## wurtzite-type AlN doped with hafnium on 4.17% of the cation sites and carbon on 4.17% of the anion sites, 0 GPa, Al₄₆Hf₂C₂N₄₆ quasirandom supercell, single configuration, one polar domain
r2SCAN+rVV10 results
remark: not checked against measurements
elastic modulus C11: 392 GPa
elastic modulus C12: 147 GPa
elastic modulus C13: 110 GPa
elastic modulus C33: 354 GPa
elastic modulus C44: 122 GPa

## single gas-phase pair of neutral B and S atoms, lowest electronic state found, unrestricted calculation
scalar-relativistic r2SCAN results
net unpaired electron count at an internuclear distance of 0.3 Å: 1
net unpaired electron count at an internuclear distance of 0.35 Å: 1
net unpaired electron count at an internuclear distance of 0.4 Å: 1
net unpaired electron count at an internuclear distance of 0.45 Å: 1
net unpaired electron count at an internuclear distance of 0.5 Å: 1
net unpaired electron count at an internuclear distance of 0.6 Å: 1

## gas-phase ion-pair formation e⁻ + Me2CO → CH3C(O)CH2⁺ (rearranged) + H⁻ + e⁻, parent molecule: acetone
B2GP-PLYP-D3(BJ)//ωB97X-D3(BJ) results
remark: not checked against measurements
0 K thermochemical threshold energy: 10.21 eV

## adsorption system of WCl₅ on hydroxylated Al₂O₃(0001) (α phase), 15.3 bridging OH nm^-2, coverage 0.73 per nm², reacted: WOHCl5 (with OH from the surface, unbound)
RPBE-D3//r2SCAN+rVV10 results
remark: not checked against measurements; other products may be lower
E_ads for reactive adsorption from the gas phase (negative if exothermic): -1.49 eV

## amorphous multicomponent oxide with In, Ga and Zn cations in a mole ratio of 2:1:1, O atom (neighbours Ga at 1.86 Å (which has 3 O), Zn at 2.02 Å (4 O), In at 2.20 Å (6 O), Zn at 2.37 Å (6 O); 3.02 Å from the defect) at an O vacancy (charge +1; the missing O was bonded to 1 Ga and 2 Zn; nearest metals Ga at 1.8 Å, Zn at 2.0 Å, Zn at 2.8 Å, Zn at 3.0 Å and Zn at 3.3 Å)
HSE06 on r2SCAN geometries results
remark: not checked against measurements; a learned potential made the glass; this form is never the stable one in HSE06
isotropic ¹⁷O hyperfine constant a_iso: -38.6 MHz
principal value of A(¹⁷O) with the smallest magnitude: -27.2 MHz
¹⁷O hyperfine tensor eigenvalue of second-largest magnitude: -27.4 MHz
¹⁷O hyperfine coupling Azz (largest-magnitude principal value): -61.2 MHz

## monoclinic HfO₂, interstitial Co atom (Coᵢ), charge +1, spin 1, about Ci symmetry, nucleus: Hf with 7 O at 2.03 to 2.27 Å, 4.7 Å from the atom with the most spin, mean of 2 alike
PBEsol on HSE06 geometries results
remark: hardly checked against measurements for such a metal; the isotropic part lacks core polarization
isotropic hyperfine coupling constant of ¹⁷⁷Hf: 1.66 MHz
dipolar ¹⁷⁷Hf hyperfine coupling constant T (A∥ = a_iso + 2T): 0.26 MHz

## the reaction MoBr4(g) + 4 SiH3CH3(g) → MoSi2(s) + 2 SiBr2(g) + 6 H2(g) + 4 CH3(g)
optB88-vdW//rev-vdW-DF2 results
remark: this method missed its lab check, putting depositions too far uphill
ΔEel for the reaction: 7.93 eV
ΔG at 200 °C with each gas at 1 bar: 3.06 eV
ΔG at 300 °C with each gas at 1 bar: 2.20 eV
ΔG at 400 °C with each gas at 1 bar: 1.32 eV

## HfCp(NMe2)3 adsorbed on bare Ti(0001), coverage 0.84 per nm², reacted: split into HfC11H21N3 (on Ti) and 2 × H (on Ti), 2 C-H bonds opened
r2SCAN+rVV10 results
remark: this method missed its lab check; the slab's magnetism is unchecked; the slab's magnetism is probably much exaggerated; other products may be lower
E_ads for reactive adsorption from the gas phase (negative if exothermic): -5.58 eV

## elementary step *CHCCHCC → *CCCHCC + *H over Sc/Si-terminated ScSi(010) (lattice parameters ordered c < a < b)
r2SCAN+rVV10//rev-vdW-DF2 results
remark: not checked against measurements
surface reaction energy ΔE, each adsorbate in its own cell: 0.06 eV

## the aqueous cleavage of the Si-F bond of Si(OSiH3)(OH)2-F (a cluster model of fluorinated SiO2) by acid hydrolysis with H3O⁺, 3 further explicit waters, etchant at 1 mol/L, associative path
ωB97M-V/SMD//B3LYP-D4 results
remark: this method missed its lab check; probably too high, as the hydronium must stay beside the bond
electronic energy change on forming the reactant complex from the isolated reactants: -41.9 kJ mol⁻¹
ΔE‡_el (separated reactants → TS1, Si-O bond formation): -12.7 kJ mol⁻¹
electronic energy change from the separated reactants to the first intermediate (adduct): -21.0 kJ mol⁻¹
Eel(TS2, H transfer) − Eel(separated reactants): 7.9 kJ mol⁻¹
electronic energy of the adduct intermediate IM2 with respect to the separated reactants: 5.0 kJ mol⁻¹
electronic energy at the third saddle point (breaking Si···F bond, transfer of H) with the separated reactants taken as zero: 35.1 kJ mol⁻¹

## gas-phase reaction IrCp(CO)(NCMe) → IrCp(NCMe) + CO, NCMe: acetonitrile
ωB97M-V//PBE0-D3(BJ) results
remark: not checked against measurements
enthalpy of bond dissociation at 298 K: 254.9 kJ mol⁻¹
Gibbs free energy of reaction at 298 K and 1 bar: 204 kJ mol⁻¹
Gibbs free energy of reaction at 500 K and 1 bar: 168 kJ mol⁻¹
Gibbs free energy of reaction at 700 K and 1 bar: 133 kJ mol⁻¹

## gaseous Ti(NCO)4
PBE0-D3(BJ) results
permanent electric dipole moment: 0.01 D
ε_HOMO: -9.04 eV
theoretical HOMO-LUMO energy gap: 5.50 eV
zero-point correction: 141.9 kJ mol⁻¹
S⦵(298 K): 494 J/(mol K)
strongest infrared absorption peak, harmonic wavenumber: 2323 cm^-1